Simulation summary

According to r2SCAN+rVV10, the band of the rock of CH3 bonded to N (mixed with the bend of OH bonded to Si; symmetric N-C stretch of CH3 bonded to N; the 6th highest in wavenumber of 6 such; one mode per cell) at the reacting site after the step O-H* + SiMe2(NMe2)2 → O-SiMe(NMe2)2* + CH4 on a-SiO2 with 4.1 surface OH sites per nm² (A_cell = 1.5 nm²) (remark: one small patch, and a learned potential made the glass; the product may have lower forms) has a weight of the assigned motion in the band of 20 %.